Relaxed structures from a DFT study of these cases:
- methoxo(methyl)bis(methylcyclopentadienyl)hafnium adsorbed on a full inhibitor layer of ethanol (bound by EtOH + OH* → C2H5O* + H2O; 5.9 per nm²) on amorphous HfO2 with 6.7 OH per nm²
- the reaction O-H* + Hf(MeCp)2Me(OMe) → O-Hf(MeCp)2Me* + MeOH (Hf(MeCp)2Me(OMe) = methoxo(methyl)bis(methylcyclopentadienyl)hafnium) at a full inhibitor layer of ethanol (bound by EtOH + OH* → C2H5O* + H2O; 5.9 per nm²) on amorphous HfO2 with 6.7 OH per nm²
- the reaction O-H* + Hf(MeCp)2Me(OMe) → O-Hf(MeCp)2(OMe)* + CH4 (Hf(MeCp)2Me(OMe) = methoxo(methyl)bis(methylcyclopentadienyl)hafnium) at a full inhibitor layer of ethanol (bound by EtOH + OH* → C2H5O* + H2O; 5.9 per nm²) on amorphous HfO2 with 6.7 OH per nm²
- the reaction [C2H5O]* + Hf(MeCp)2Me(OMe) → Me* + [C2H5O]Hf(MeCp)2(OMe) (Hf(MeCp)2Me(OMe) = methoxo(methyl)bis(methylcyclopentadienyl)hafnium) at a full inhibitor layer of ethanol (bound by EtOH + OH* → C2H5O* + H2O; 5.9 per nm²) on amorphous HfO2 with 6.7 OH per nm²
- methoxo(methyl)bis(methylcyclopentadienyl)hafnium adsorbed on a full inhibitor layer of ethanol (bound by EtOH + OH* → C2H5O* + H2O; 5.9 per nm²), less one molecule per cell, on amorphous HfO2 with 6.7 OH per nm²
- the reaction O-H* + Hf(MeCp)2Me(OMe) → O-Hf(MeCp)2(OMe)* + CH4 (Hf(MeCp)2Me(OMe) = methoxo(methyl)bis(methylcyclopentadienyl)hafnium) at a full inhibitor layer of ethanol (bound by EtOH + OH* → C2H5O* + H2O; 5.9 per nm²), less one molecule per cell, on amorphous HfO2 with 6.7 OH per nm²
- the reaction [C2H5O]* + Hf(MeCp)2Me(OMe) → Me* + [C2H5O]Hf(MeCp)2(OMe) (Hf(MeCp)2Me(OMe) = methoxo(methyl)bis(methylcyclopentadienyl)hafnium) at a full inhibitor layer of ethanol (bound by EtOH + OH* → C2H5O* + H2O; 5.9 per nm²), less one molecule per cell, on amorphous HfO2 with 6.7 OH per nm²
- the reaction O-H* + Hf(MeCp)2Me(OMe) → O-Hf(MeCp)2Me* + MeOH (Hf(MeCp)2Me(OMe) = methoxo(methyl)bis(methylcyclopentadienyl)hafnium) at a full inhibitor layer of ethanol (bound by EtOH + OH* → C2H5O* + H2O; 5.9 per nm²), less one molecule per cell, on amorphous HfO2 with 6.7 OH per nm²

They can include metastable forms and reference structures, such as a clean host or a free molecule. Learned potentials proposed many of the starting structures, and made any amorphous part.

A slab (C25H54Hf29O63), relaxed in r2SCAN+rVV10 with the first 49 atoms held:
171
Lattice="11.0452 0 0 -0.3012 10.8186 0 0 0 32.5" pbc="T T F"
H 3.936 6.808 6
O 4.147 7.473 6.655
H 0.503 1.544 7.021
H 2.618 3.776 7.005
O 1.034 0.885 7.479
O 1.971 3.436 7.627
H 6.892 8.544 7.691
O 1.544 9.102 7.869
O 9.528 8.735 8.066
Hf 3.057 7.979 8.209
H 4.377 10.627 8.22
O 2.018 6.307 8.3
O 4.565 9.685 8.312
O 6.901 8.257 8.61
Hf -0.088 9.996 8.559
O 10.165 4.413 8.75
Hf 2.333 1.742 8.914
O 4.261 1.958 8.916
Hf 1.026 4.792 8.981
H 6.879 6.044 8.958
O 9.872 0.572 9.287
O 6.962 5.309 9.578
O 7.571 2.533 9.751
Hf 8.725 8.243 9.782
O 1.72 0.124 9.932
Hf 5.617 9.168 10.042
O 1.548 3.061 10.13
Hf 8.717 4.309 10.109
O 3.958 7.954 10.117
Hf 5.618 2.347 10.356
O 9.403 6.454 10.389
O 10.53 9.066 10.431
O 5.564 0.263 10.567
Hf 8.797 1.012 10.78
O 7.66 9.826 10.836
O 0.983 5.385 10.872
O 5.046 4.194 10.951
O 6.887 7.56 10.973
O 9.74 2.813 11.216
Hf 6.206 5.764 11.69
O 1.466 8.172 11.661
Hf 0.733 10.249 11.7
Hf -0.152 6.857 11.828
Hf 0.517 3.438 11.92
O 7.726 4.499 11.956
O 4.279 2.079 12.061
O 6.846 1.814 12.203
Hf 3.387 7.977 12.179
O 5.192 9.052 12.168
O 9.978 0.188 12.25
O 1.004 1.5 12.35
O 4.171 6.125 12.347
Hf 5.192 0.295 12.649
O 10.267 5.04 12.567
O 2.794 10.197 12.573
Hf 4.018 3.962 12.792
O 9.394 8.122 12.807
Hf 7.354 8.667 12.783
O 2.047 4.043 13.16
O 6.776 6.858 13.463
Hf 7.437 3.15 13.595
O 5.769 4.311 13.625
O 6.691 10.429 13.551
O 0.45 9.921 13.72
O 0.417 6.864 13.874
Hf 10.77 1.076 13.973
O -0.074 3.163 14.199
O 3.003 8.114 14.25
O 8.827 1.747 14.306
Hf 10.233 5.145 14.542
O 4.498 0.016 14.57
Hf 10.151 8.611 14.719
Hf 2.25 10.092 14.746
O 3.798 2.806 14.776
O 8.282 4.706 14.842
H 5.585 5.175 14.949
O 6.456 1.846 14.992
O 7.892 8.705 14.97
O 1.545 1.249 15.07
Hf 1.832 3.388 15.13
Hf 7.902 0.158 15.235
O 3.177 5.235 15.167
O 9.611 10.514 15.336
Hf 7.532 6.623 15.446
Hf 1.891 6.822 15.357
O 9.565 6.833 15.542
O 0.721 5.054 15.815
O 0.97 8.648 15.85
Hf 4.731 1.539 15.875
O 5.726 5.602 15.852
H 9.336 2.02 16.607
O 3.353 0.03 16.697
H 0.024 1.866 16.777
H 7.565 3.076 16.99
Hf 4.129 5.003 17.004
O 7.184 0.338 17.132
O 2.488 3.579 17.201
O 2.871 6.715 17.247
C 10.15 2.082 17.328
O 5.014 3.034 17.331
O 7.633 6.724 17.429
H 1.75 1.024 17.519
H 9.855 9.957 17.517
H 10.175 3.113 17.674
H 9.976 5.394 17.729
C 2.416 0.196 17.766
H 3.108 8.684 17.772
H 1.492 10.118 17.822
H 7.215 4.554 17.884
H 9.311 7.821 17.902
C 7.282 3.469 17.965
H 0.835 4.333 18.165
C 8.68 7.02 18.317
C 2.926 7.728 18.267
C 5.957 2.897 18.376
C 1.637 3.614 18.359
H 0.791 7.951 18.422
H 6.679 8.503 18.427
C 9.722 10.533 18.417
C 10.012 1.133 18.472
H 1.193 2.627 18.484
H 6.011 1.821 18.597
C 9.564 5.83 18.641
H 8.063 3.227 18.688
O 4.902 5.479 18.705
H 3.785 7.511 18.904
Hf 7.722 0.319 19.045
H 3.72 1.359 19.015
C 3.114 0.452 19.08
C 1.649 7.763 19.072
H 9.016 5.066 19.191
H 8.255 7.401 19.25
H 5.558 3.355 19.28
H 10.399 6.157 19.264
C 6.542 9.175 19.273
H 5.479 9.473 19.276
H 3.462 10.435 19.352
C 2.347 3.977 19.642
H 2.728 4.996 19.633
H 1.495 6.818 19.596
H 5.903 6.943 19.698
C 9.547 10.03 19.731
C 9.829 1.491 19.832
H 6.596 5.339 19.836
C 5.646 5.892 19.82
H 1.695 8.561 19.818
H 2.383 0.596 19.88
H 3.181 3.306 19.851
H 9.517 8.991 20.014
H 9.759 2.499 20.212
H 6.742 8.659 20.21
H 5.432 1.023 20.44
H 1.633 3.891 20.466
C 9.725 0.312 20.604
H 7.063 3.207 20.666
C 6.399 1.051 20.94
C 4.916 5.684 21.134
C 7.087 2.294 21.241
H 3.988 6.26 21.165
H 4.679 4.633 21.307
H 4.923 9.443 21.565
H 9.523 0.271 21.663
H 5.55 6.023 21.956
C 6.627 0.181 22.073
C 5.644 9.696 22.343
C 7.749 2.138 22.446
H 6.347 8.861 22.421
H 8.39 2.875 22.912
C 7.465 0.849 22.956
H 5.103 9.741 23.291
H 7.827 0.448 23.895

A slab (C26H58Hf29O64), relaxed in r2SCAN+rVV10 with the first 49 atoms held:
177
Lattice="11.0452 0 0 -0.3012 10.8186 0 0 0 32.5" pbc="T T F"
H 3.936 6.808 6
O 4.147 7.473 6.655
H 0.503 1.544 7.021
H 2.618 3.776 7.005
O 1.034 0.885 7.479
O 1.971 3.436 7.627
H 6.892 8.544 7.691
O 1.544 9.102 7.869
O 9.528 8.735 8.066
Hf 3.057 7.979 8.209
H 4.377 10.627 8.22
O 2.018 6.307 8.3
O 4.565 9.685 8.312
O 6.901 8.257 8.61
Hf -0.088 9.996 8.559
O 10.165 4.413 8.75
Hf 2.333 1.742 8.914
O 4.261 1.958 8.916
Hf 1.026 4.792 8.981
H 6.879 6.044 8.958
O 9.872 0.572 9.287
O 6.962 5.309 9.578
O 7.571 2.533 9.751
Hf 8.725 8.243 9.782
O 1.72 0.124 9.932
Hf 5.617 9.168 10.042
O 1.548 3.061 10.13
Hf 8.717 4.309 10.109
O 3.958 7.954 10.117
Hf 5.618 2.347 10.356
O 9.403 6.454 10.389
O 10.53 9.066 10.431
O 5.564 0.263 10.567
Hf 8.797 1.012 10.78
O 7.66 9.826 10.836
O 0.983 5.385 10.872
O 5.046 4.194 10.951
O 6.887 7.56 10.973
O 9.74 2.813 11.216
Hf 6.206 5.764 11.69
O 1.466 8.172 11.661
Hf 0.733 10.249 11.7
Hf -0.152 6.857 11.828
Hf 0.517 3.438 11.92
O 7.726 4.499 11.956
O 4.279 2.079 12.061
O 6.846 1.814 12.203
Hf 3.387 7.977 12.179
O 5.192 9.052 12.168
O 9.97 0.189 12.257
O 1.006 1.499 12.352
O 4.177 6.125 12.353
O 10.264 5.044 12.556
O 2.8 10.202 12.574
Hf 5.173 0.287 12.66
Hf 4.027 3.961 12.79
O 9.399 8.122 12.79
Hf 7.359 8.662 12.78
O 2.057 4.05 13.148
O 6.761 6.86 13.477
Hf 7.44 3.133 13.594
O 5.773 4.279 13.641
O 6.682 10.415 13.554
O 0.454 9.93 13.721
O 0.401 6.874 13.872
Hf 10.762 1.082 13.978
O -0.083 3.171 14.168
O 2.993 8.131 14.241
O 8.837 1.763 14.342
Hf 10.221 5.16 14.526
O 4.474 0.076 14.586
Hf 10.148 8.615 14.711
O 3.799 2.822 14.777
O 8.263 4.747 14.795
Hf 2.238 10.117 14.766
O 7.942 8.709 14.935
O 6.484 1.794 15.048
H 5.608 5.067 15.022
O 1.513 1.265 15.092
Hf 1.826 3.378 15.093
Hf 7.92 0.129 15.231
O 3.19 5.255 15.181
Hf 1.885 6.822 15.336
O 9.633 10.526 15.357
Hf 7.507 6.622 15.469
O 9.549 6.838 15.54
H 5.056 7.938 15.538
O 0.724 5.039 15.769
Hf 4.739 1.599 15.918
O 5.746 5.511 15.915
O 0.977 8.657 15.854
H 7.88 3.627 16.547
C 5.252 8.329 16.536
O 3.355 0.105 16.709
H 6.298 8.577 16.703
H 4.686 9.25 16.655
Hf 4.082 4.96 17.037
O 2.505 3.493 17.17
O 6.986 10.797 17.151
O 5.243 3.123 17.289
O 2.707 6.627 17.261
H 4.952 7.615 17.296
H 7.837 2.062 17.361
C 7.726 3.132 17.5
O 7.704 6.512 17.476
H 10.176 9.592 17.601
H 1.786 1.058 17.655
H 10.221 1.42 17.68
H 9.591 5.704 17.727
H 0.579 3.072 17.785
C 2.57 0.328 17.883
H 1.078 4.741 17.976
H 2.579 8.534 17.978
C 6.393 3.497 18.091
C 1.414 3.712 18.1
H 1.756 10.218 18.148
H 8.505 3.475 18.182
H 6.391 4.58 18.214
C 8.884 6.383 18.23
H 0.386 7.368 18.334
H 9.396 7.354 18.273
C 2.526 7.515 18.365
C 10.126 0.76 18.53
C 9.944 10.168 18.483
H 3.838 1.81 18.811
O 4.404 5.36 18.916
H 4.663 9.049 18.922
C 3.462 0.804 19.007
H 7.126 8.073 19.013
Hf 7.547 10.702 19.032
H 4.315 0.138 19.133
H 6.252 3.04 19.069
C 1.204 7.282 19.051
H 3.352 7.364 19.057
C 1.774 3.436 19.544
H 1.172 6.294 19.515
H 8.173 4.899 19.641
C 8.647 5.88 19.645
H 10.025 3.28 19.682
H 2.817 3.692 19.722
H 1.603 2.4 19.824
H 1.052 8.031 19.832
C 6.702 8.72 19.786
C 5.282 9.003 19.801
C 9.735 9.677 19.788
C 9.88 1.149 19.877
H 2.921 0.829 19.953
O 6.776 1.08 20.059
H 5.541 6.567 20.106
H 9.745 8.639 20.08
H 1.166 4.067 20.195
C 4.988 5.627 20.168
H 9.607 5.787 20.164
H 8.009 6.548 20.218
C 9.713 2.535 20.411
H 5.715 4.836 20.398
C 9.511 10.784 20.644
H 8.677 2.749 20.678
H 2.744 9.377 20.777
H 5.096 1.736 21.024
H 3.208 6.461 21.075
C 4.856 9.157 21.106
C 6.172 1.618 21.195
C 7.091 8.674 21.182
H 10.32 2.674 21.308
C 3.976 5.718 21.296
H 6.588 2.605 21.431
H 3.487 4.761 21.486
H 8.074 8.438 21.56
C 3.473 9.454 21.585
H 9.29 10.736 21.7
C 5.987 8.962 21.955
H 3.39 10.461 22.006
H 6.317 0.956 22.055
H 4.489 6.031 22.209
H 3.175 8.756 22.373
H 5.972 9.03 23.036

A slab (C25H54Hf29O64), relaxed in r2SCAN+rVV10 with the first 49 atoms held:
172
Lattice="11.0452 0 0 -0.3012 10.8186 0 0 0 32.5" pbc="T T F"
H 3.936 6.808 6
O 4.147 7.473 6.655
H 0.503 1.544 7.021
H 2.618 3.776 7.005
O 1.034 0.885 7.479
O 1.971 3.436 7.627
H 6.892 8.544 7.691
O 1.544 9.102 7.869
O 9.528 8.735 8.066
Hf 3.057 7.979 8.209
H 4.377 10.627 8.22
O 2.018 6.307 8.3
O 4.565 9.685 8.312
O 6.901 8.257 8.61
Hf -0.088 9.996 8.559
O 10.165 4.413 8.75
Hf 2.333 1.742 8.914
O 4.261 1.958 8.916
Hf 1.026 4.792 8.981
H 6.879 6.044 8.958
O 9.872 0.572 9.287
O 6.962 5.309 9.578
O 7.571 2.533 9.751
Hf 8.725 8.243 9.782
O 1.72 0.124 9.932
Hf 5.617 9.168 10.042
O 1.548 3.061 10.13
Hf 8.717 4.309 10.109
O 3.958 7.954 10.117
Hf 5.618 2.347 10.356
O 9.403 6.454 10.389
O 10.53 9.066 10.431
O 5.564 0.263 10.567
Hf 8.797 1.012 10.78
O 7.66 9.826 10.836
O 0.983 5.385 10.872
O 5.046 4.194 10.951
O 6.887 7.56 10.973
O 9.74 2.813 11.216
Hf 6.206 5.764 11.69
O 1.466 8.172 11.661
Hf 0.733 10.249 11.7
Hf -0.152 6.857 11.828
Hf 0.517 3.438 11.92
O 7.726 4.499 11.956
O 4.279 2.079 12.061
O 6.846 1.814 12.203
Hf 3.387 7.977 12.179
O 5.192 9.052 12.168
O 9.97 0.189 12.257
O 1.003 1.501 12.36
O 4.179 6.131 12.368
O 10.264 5.047 12.562
O 2.796 10.197 12.576
Hf 5.176 0.295 12.655
Hf 4.041 3.96 12.807
O 9.392 8.121 12.799
Hf 7.353 8.658 12.771
O 2.056 4.057 13.153
O 6.755 6.85 13.459
O 6.695 10.417 13.529
Hf 7.419 3.149 13.597
O 5.776 4.28 13.645
O 0.454 9.93 13.725
O 0.404 6.878 13.872
Hf 10.75 1.082 13.984
O -0.086 3.173 14.173
O 3.012 8.128 14.258
O 8.83 1.764 14.354
Hf 10.225 5.162 14.531
O 4.478 0.078 14.576
Hf 10.147 8.617 14.714
O 3.781 2.793 14.753
O 8.26 4.754 14.809
Hf 2.245 10.115 14.767
O 7.893 8.682 14.949
O 6.476 1.78 15.026
O 1.496 1.262 15.111
Hf 1.829 3.37 15.09
H 5.036 6.168 15.122
Hf 7.893 0.121 15.216
O 3.207 5.266 15.188
Hf 1.877 6.832 15.342
Hf 7.511 6.621 15.432
O 9.607 10.509 15.351
O 9.563 6.85 15.556
O 0.734 5.045 15.763
Hf 4.743 1.599 15.905
O 0.974 8.658 15.853
O 5.5 6.183 15.981
H 7.984 3.629 16.588
O 3.376 0.087 16.694
O 5.297 3.285 17.126
Hf 4.065 5.035 17.07
O 6.856 10.751 17.095
O 2.509 3.521 17.167
H 7.788 2.025 17.303
O 2.663 6.641 17.289
O 7.662 6.37 17.436
C 7.742 3.091 17.5
H 10.093 9.448 17.587
H 1.844 1.058 17.682
H 10.195 1.284 17.686
H 0.591 2.97 17.707
H 9.536 5.53 17.701
C 2.666 0.37 17.9
C 6.403 3.507 18.042
H 0.987 4.66 17.955
C 1.379 3.65 18.064
H 2.353 8.494 18.077
H 8.501 3.331 18.244
C 8.844 6.238 18.186
H 9.373 7.199 18.194
H 6.452 4.574 18.256
H 1.905 10.268 18.273
H 0.283 7.098 18.371
C 2.395 7.462 18.429
C 10.055 0.617 18.525
H 4.638 8.954 18.529
C 9.843 10.022 18.465
H 3.962 1.95 18.613
H 7.057 7.944 18.84
C 3.642 0.945 18.904
H 4.516 0.302 18.987
H 6.169 2.973 18.965
O 4.383 5.311 18.963
Hf 7.441 10.581 18.96
C 1.097 7.086 19.095
H 3.23 7.36 19.118
C 1.709 3.355 19.513
H 1.16 6.095 19.545
C 5.169 8.904 19.469
C 8.612 5.788 19.621
C 6.571 8.577 19.585
H 10.001 3.122 19.706
H 2.732 3.656 19.725
H 8.166 4.796 19.667
H 1.58 2.305 19.765
C 9.595 9.521 19.76
H 3.207 1.033 19.898
C 9.786 0.995 19.869
H 0.865 7.805 19.883
O 6.721 1.003 19.997
H 9.577 8.48 20.041
H 9.571 5.747 20.149
H 1.054 3.939 20.162
C 4.934 5.574 20.23
H 7.951 6.466 20.156
H 5.413 6.554 20.207
H 2.582 9.503 20.259
C 9.65 2.378 20.419
H 5.721 4.834 20.433
C 9.375 10.623 20.621
H 8.615 2.622 20.666
C 4.64 9.083 20.742
C 6.852 8.557 21.003
H 5.723 2.452 21.054
H 3.075 6.207 21.132
C 3.226 9.38 21.127
C 6.209 1.479 21.203
H 10.243 2.487 21.329
C 3.912 5.542 21.351
H 3.518 4.539 21.523
H 7.799 8.315 21.462
H 5.469 0.772 21.592
H 2.814 8.57 21.736
C 5.692 8.88 21.679
H 3.145 10.292 21.728
H 9.132 10.569 21.673
H 7 1.592 21.955
H 4.384 5.887 22.274
H 5.591 8.974 22.754

A slab (C12H38Hf28O63), relaxed in r2SCAN+rVV10 with the first 49 atoms held:
141
Lattice="11.0452 0 0 -0.3012 10.8186 0 0 0 30" pbc="T T F"
H 3.936 6.808 6
O 4.147 7.473 6.655
H 0.503 1.544 7.021
H 2.618 3.776 7.005
O 1.034 0.885 7.479
O 1.971 3.436 7.627
H 6.892 8.544 7.691
O 1.544 9.102 7.87
O 9.528 8.735 8.066
Hf 3.057 7.979 8.209
H 4.377 10.627 8.22
O 2.018 6.307 8.3
O 4.565 9.685 8.312
O 6.901 8.257 8.61
Hf -0.088 9.996 8.559
O 10.165 4.413 8.75
Hf 2.333 1.742 8.914
O 4.261 1.958 8.916
Hf 1.026 4.792 8.981
H 6.879 6.044 8.958
O 9.872 0.572 9.287
O 6.962 5.309 9.578
O 7.571 2.533 9.751
Hf 8.725 8.243 9.782
O 1.72 0.124 9.932
Hf 5.617 9.168 10.042
O 1.548 3.061 10.13
Hf 8.717 4.309 10.109
O 3.958 7.954 10.117
Hf 5.618 2.347 10.356
O 9.403 6.454 10.389
O 10.53 9.066 10.431
O 5.564 0.263 10.567
Hf 8.797 1.012 10.78
O 7.66 9.826 10.836
O 0.983 5.385 10.872
O 5.046 4.194 10.951
O 6.887 7.56 10.973
O 9.74 2.813 11.216
Hf 6.206 5.764 11.69
O 1.466 8.172 11.661
Hf 0.733 10.249 11.7
Hf -0.152 6.857 11.828
Hf 0.517 3.438 11.92
O 7.726 4.499 11.956
O 4.279 2.079 12.061
O 6.846 1.814 12.203
Hf 3.387 7.977 12.179
O 5.192 9.052 12.168
O 9.969 0.18 12.262
O 0.997 1.494 12.356
O 4.175 6.12 12.352
Hf 5.159 0.298 12.632
O 10.285 5.04 12.593
O 2.784 10.193 12.551
Hf 4.039 3.959 12.822
O 9.405 8.105 12.807
Hf 7.379 8.681 12.752
O 2.069 3.997 13.15
O 6.752 6.882 13.469
O 6.715 10.461 13.472
Hf 7.479 3.151 13.587
O 5.802 4.309 13.625
O 0.444 9.911 13.732
O 0.396 6.879 13.905
Hf 10.786 1.071 13.995
O -0.058 3.164 14.226
O 3.018 8.114 14.237
O 8.861 1.749 14.284
O 4.477 0.033 14.535
Hf 10.247 5.161 14.574
O 8.298 4.71 14.835
Hf 10.157 8.61 14.751
Hf 2.248 10.092 14.757
O 3.86 2.784 14.873
O 7.914 8.749 14.878
O 6.537 1.875 15.007
H 5.707 4.981 14.968
Hf 7.889 0.152 15.132
O 1.549 1.228 15.089
Hf 1.869 3.35 15.123
O 3.21 5.189 15.134
Hf 7.473 6.66 15.394
Hf 1.939 6.801 15.35
O 9.609 10.526 15.392
O 9.505 6.844 15.616
O 0.765 5.064 15.815
Hf 4.848 1.44 15.944
O 5.816 5.435 15.879
O 1.002 8.627 15.864
O 6.496 0.012 16.703
O 3.08 10.796 16.699
Hf 4.184 4.849 16.959
H 7.843 3.35 17.105
H 5.983 9.96 17.061
O 2.511 3.484 17.171
O 3.031 6.674 17.155
O 7.077 7.359 17.219
O 5.184 2.923 17.408
H 8.407 8.912 17.545
H 10.754 3.781 17.585
H 3.173 8.654 17.645
H 1.904 0.989 17.708
H 0.26 2.095 17.657
C 2.565 0.133 17.858
H 1.625 10.068 17.956
C 7.438 3.619 18.083
H 7.207 4.686 18.072
C 7.827 8.151 18.097
C 0.291 3.064 18.162
C 3.18 7.688 18.153
H 9.482 6.786 18.29
C 6.211 2.795 18.405
C 1.715 3.552 18.361
H 6.481 1.736 18.479
H 4.16 7.563 18.616
H 1.693 4.59 18.713
H 1.098 7.72 18.686
H 8.205 3.44 18.841
O 4.645 5.242 18.805
H 7.143 8.703 18.762
C 8.778 7.315 18.937
H 4.004 1.251 19.017
C 3.416 0.333 19.096
H 10.856 2.942 19.136
H 2.222 2.955 19.127
C 2.069 7.607 19.175
H 3.803 10.315 19.238
H 5.786 3.099 19.366
H 8.22 6.579 19.519
H 9.346 7.946 19.627
H 2.092 6.646 19.692
H 2.173 8.399 19.92
H 2.787 0.414 19.986
C 5.025 5.546 20.108
H 6.088 5.297 20.241
H 4.933 6.626 20.292
H 4.282 3.708 20.969
H 3.134 5.049 21.029
C 4.189 4.785 21.123
H 4.512 5.017 22.14

A slab (C26H58Hf29O64), relaxed in r2SCAN+rVV10 with the first 49 atoms held:
177
Lattice="11.0452 0 0 -0.3012 10.8186 0 0 0 32.5" pbc="T T F"
H 3.936 6.808 6
O 4.147 7.473 6.655
H 0.503 1.544 7.021
H 2.618 3.776 7.005
O 1.034 0.885 7.479
O 1.971 3.436 7.627
H 6.892 8.544 7.691
O 1.544 9.102 7.869
O 9.528 8.735 8.066
Hf 3.057 7.979 8.209
H 4.377 10.627 8.22
O 2.018 6.307 8.3
O 4.565 9.685 8.312
O 6.901 8.257 8.61
Hf -0.088 9.996 8.559
O 10.165 4.413 8.75
Hf 2.333 1.742 8.914
O 4.261 1.958 8.916
Hf 1.026 4.792 8.981
H 6.879 6.044 8.958
O 9.872 0.572 9.287
O 6.962 5.309 9.578
O 7.571 2.533 9.751
Hf 8.725 8.243 9.782
O 1.72 0.124 9.932
Hf 5.617 9.168 10.042
O 1.548 3.061 10.13
Hf 8.717 4.309 10.109
O 3.958 7.954 10.117
Hf 5.618 2.347 10.356
O 9.403 6.454 10.389
O 10.53 9.066 10.431
O 5.564 0.263 10.567
Hf 8.797 1.012 10.78
O 7.66 9.826 10.836
O 0.983 5.385 10.872
O 5.046 4.194 10.951
O 6.887 7.56 10.973
O 9.74 2.813 11.216
Hf 6.206 5.764 11.69
O 1.466 8.172 11.661
Hf 0.733 10.249 11.7
Hf -0.152 6.857 11.828
Hf 0.517 3.438 11.92
O 7.726 4.499 11.956
O 4.279 2.079 12.061
O 6.846 1.814 12.203
Hf 3.387 7.977 12.179
O 5.192 9.052 12.168
O 9.963 0.179 12.267
O 0.993 1.492 12.356
O 4.177 6.121 12.351
Hf 5.165 0.302 12.635
O 10.289 5.042 12.6
O 2.781 10.19 12.553
Hf 7.385 8.699 12.742
Hf 4.041 3.956 12.827
O 9.405 8.099 12.798
O 2.07 4.005 13.149
O 6.738 6.897 13.467
O 6.714 10.467 13.474
Hf 7.482 3.151 13.587
O 5.808 4.318 13.621
O 0.442 9.908 13.733
O 0.385 6.883 13.919
Hf 10.789 1.068 14.002
O -0.055 3.164 14.226
O 3.011 8.107 14.239
O 8.864 1.749 14.294
O 4.482 0.027 14.533
Hf 10.241 5.16 14.584
O 8.299 4.695 14.834
Hf 10.154 8.606 14.751
O 7.931 8.762 14.849
Hf 2.251 10.087 14.757
O 3.862 2.787 14.853
O 6.524 1.878 14.979
H 5.738 4.935 14.997
Hf 7.895 0.16 15.137
O 1.556 1.223 15.087
Hf 1.87 3.347 15.121
O 3.212 5.192 15.15
Hf 7.455 6.677 15.348
Hf 1.936 6.8 15.366
O 9.613 10.525 15.406
O 9.476 6.845 15.632
O 0.761 5.063 15.826
Hf 4.847 1.444 15.936
O 5.843 5.399 15.903
O 0.997 8.627 15.876
O 6.525 0.087 16.73
O 3.1 10.779 16.686
H 5.704 8.201 16.774
H 7.812 3.239 16.986
Hf 4.183 4.842 16.971
O 2.527 3.456 17.16
O 3.02 6.663 17.179
C 6.621 7.736 17.178
H 6.047 10.054 17.155
O 5.187 2.92 17.41
H 10.757 3.498 17.398
H 0.378 1.864 17.544
H 7.282 8.52 17.567
H 3.115 8.639 17.68
H 1.981 0.971 17.778
C 2.632 0.105 17.878
C 0.307 2.839 18.031
C 7.495 3.528 17.99
H 7.343 4.61 17.995
H 6.307 7.115 18.022
H 1.679 10.049 17.982
C 3.169 7.673 18.181
C 1.674 3.439 18.316
H 9.992 9.783 18.274
C 6.232 2.799 18.39
H 9.998 7.585 18.366
H 6.447 1.734 18.519
H 8.466 6.736 18.452
H 10.411 5.217 18.625
H 4.166 7.582 18.611
H 8.298 3.286 18.688
H 1.555 4.466 18.68
O 4.685 5.249 18.804
H 1.113 7.673 18.818
H 8.044 0.279 18.871
H 4.165 1.158 18.97
H 10.812 2.689 18.969
C 9.343 7.017 19.044
C 3.55 0.258 19.07
H 2.187 2.866 19.097
C 9.838 10.417 19.136
C 2.109 7.549 19.248
H 3.913 10.215 19.153
H 5.85 3.179 19.34
C 8.956 0.296 19.452
C 10.054 5.76 19.5
H 2.166 6.567 19.723
H 6.027 8.997 19.789
H 2.988 0.354 20.002
H 2.254 8.309 20.02
H 9.379 5.109 20.059
C 5.086 5.586 20.098
H -0.134 5.996 20.132
O 8.936 7.817 20.109
H 6.168 5.407 20.2
H 0.727 10.25 20.219
C -0.269 10.661 20.16
H 5.874 10.702 20.247
H 4.934 6.659 20.281
C 5.946 9.68 20.648
C 9.16 1.012 20.666
H 8.164 2.9 20.91
H 4.494 3.712 21.007
C 10.476 0.731 21.093
C 4.327 4.783 21.141
H 3.254 4.969 21.061
H 5.001 9.467 21.167
H 7.172 1.504 21.327
Hf 8.963 9.349 21.289
C 8.186 1.905 21.365
O 7.015 9.543 21.528
H 10.938 1.123 21.987
H 4.65 5.06 22.147
H 8.585 5.822 22.104
H -0.02 7.136 22.238
H 8.456 2.033 22.414
C 10.397 7.851 22.75
H 7.209 6.569 22.918
H 0.66 9.645 22.893
C 8.277 6.359 23.002
C 10.751 9.176 23.083
C 9.057 7.622 23.161
C 9.63 9.781 23.703
C 8.599 8.819 23.758
H 8.422 5.696 23.86
H 7.597 8.986 24.12
H 9.573 10.794 24.075
